Ir(111), with a quarter layer of O in fcc hollows (2×2), surface Ir atom (bonded to 9 Ir, and to I of the adsorbate; 1.2 Å below the adsorbate-free surface's top heavy atom) beside intact adsorbed SiH2I2, coverage 0.98 per nm² / r²SCAN on r²SCAN+rVV10 geometries (remark: at best metastable, as a reacted form is lower) / Bader charge of Ir (ground state): -0.07 e / Bader charge of Ir (with the core hole, counting its charge): -0.23 e